Computed values

Within r2SCAN, K2LiAlP2 in Ibam is found to have an electron band mass of 0.55 m0.
Within r2SCAN+rVV10, Ni2PtF8 in C2/m (remark: not the ground state; doubtful) is found to have an electron band mass of 1.95 m0.
CaMg3Ge8O20 in Pm was studied in PBEsol, where its electron band mass equals 0.30 m0.
Ba4Ca5Se3Te6 in C2 was studied in PBEsol (remark: doubtful), where its electron band mass equals 0.37 m0.
Within HSE06, Be6Hg2Mg3ZnTe12 in Cm (remark: doubtful) is found to have an electron band mass of 0.35 m0.
Within LDA (VWN), As2Se3 in P-3m1 is found to have an electron band mass of 0.12 m0. Measurements on As2Se3 (phase not stated) find an electron mass of 0.36 m_e.
Within r2SCAN, B5P2AsBiSb in P1 is found to have an electron band mass of 0.28 m0.
Within r2SCAN, Cs2YbBr4 in I4/mmm is found to have an electron band mass of 0.37 m0.
ordered Ca5N2Se0.5S1.5 in P1 was studied in r2SCAN+D4, where its electron band mass equals 0.37 m0.
ordered AgCl0.5I0.25Br0.25 in I-4 was studied in PBEsol, where its electron band mass equals 0.20 m0.
A sheet of NbSe2IBr in P-1 (2 layers) was studied in HSE06+D3(BJ), where its electron band mass equals 1.04 m0.
Within HSE12, a sheet of Ga6Te4SeS in Cm (2-layer slab) is found to have an electron band mass of 0.30 m0.
Within GAM, a sheet of Sn2PtS6 in C2/m (1L) is found to have an electron band mass of 0.79 m0.
Ba4SbTe2Br in I4/mmm was studied in HSE06 (remark: doubtful), where its electron band mass equals 0.38 m0.
A sheet of Pt2S3Se in C2/m (1 layer) was studied in LDA (remark: doubtful), where its electron band mass equals 0.35 m0.
HfGe2SiO8 in Immm was studied in PBEsol, where its electron band mass equals 0.31 m0.
Cd6SSe4Te in C2 was studied in r2SCAN, where its electron band mass equals 0.10 m0.
Within PBEsol, AgTl2CrCl6 in C2/m (remark: doubtful) is found to have an electron band mass of 0.80 m0.
Within r2SCAN, Ga2Al2NP3 in Cm is found to have an electron band mass of 0.33 m0.
ZrPt2S6 in C2/m was studied in r2SCAN+D3(BJ)+SOC, where its electron band mass equals 1.09 m0.
KCd2Zn2As3 in R-3m was studied in HSE12, where its electron band mass equals 0.07 m0.
Re2SSe2Te in P-1 was studied in rev-vdW-DF2, where its electron band mass equals 1.32 m0.
SnSeS in Pc was studied in TM, where its electron band mass equals 0.26 m0.
Ag4TiTe4 in I-42m was studied in optB88-vdW, where its electron band mass equals 1.19 m0.